Crystal  Symmetry  Case  Functional  Remark  Result
NiAs-type TiSe  P63/mmc, no. 194  -  DFT (r2SCAN)  -  magnetization M 0.0 μ_B/atom
Sc3AsSe2I2  Immm, no. 71  compare: mixture  BEEF-vdW against the same mixture  -  BEEF-vdW decomposition energy ΔEd (compound minus competing-phase mixture) 16 meV atom⁻¹
Al4Ga2Mg3  P-62m, no. 189  -  DFT (r2SCAN)  -  mean atomic volume 19 A^3/atom
ScNiAs  F-43m  -  hybrid DFT (HSE06)  -  calculated band gap Eg 0.7 eV
PbLa2S4  I-42d  -  PBE0  -  Eg (PBE0) 3.45 eV
ZnAl2SiP4  P2221  -  r2SCAN+rVV10  -  mean atomic volume 20 A^3/atom
Be2ScC2  P-3m1, no. 164  -  DFT (r2SCAN)  -  phonon-limited resistivity at 300 K along the most conductive direction (r2SCAN) 10.79 μΩ-cm; resistivity anisotropy ρ_max/ρ_min (r2SCAN) 1.18; ρph(77 K) from Ziman's formula with r2SCAN 0.25 μΩ-cm; temperature coefficient of resistivity (TCR) due to electron-phonon scattering at 300 K 0.59 % per K; electron transport lifetime τtr at 300 K (Drude model, r2SCAN) 13.5 fs; unscreened plasma frequency ωp from the r²SCAN functional 5.64 eV
BiAl2In2As3  P3m1, no. 156  -  optB86b-vdW  -  E_f -0.2 eV/atom
W(NH3)O3  P1  -  r2SCAN+rVV10  -  mean atomic volume 10 A^3/atom
ZrTe2Br2  C2/m, no. 12  -  r2SCAN+rVV10  -  electron band mass 0.32 m_e
KHg2In2  I4/mmm  -  anisotropic Eliashberg theory in PBEsol  -  critical temperature within the anisotropic Migdal–Eliashberg formalism 1.9 K
CsLaW2O8  R-3  -  DFT (r2SCAN)  -  mean atomic volume 20 A^3/atom
RhZrSb  F-43m, no. 216  -  DFT (r2SCAN)  without LO-TO splitting  top zone-centre optical mode 207 cm⁻¹
ZnAl2As4  P21  temperature: 300, bands: hse06, carriers: holes, doping: 19  perturbation theory (r2SCAN)  -  high-frequency dielectric constant ε∞ used in the AMSET calculation 9.7
ZrGe3  Cmcm  -  anisotropic Eliashberg theory in PBEsol  -  critical temperature within the anisotropic Migdal–Eliashberg formalism 0.2 K
ZrN2  I4/mcm  -  DFT (r2SCAN)  -  mean atomic volume 10 A^3/atom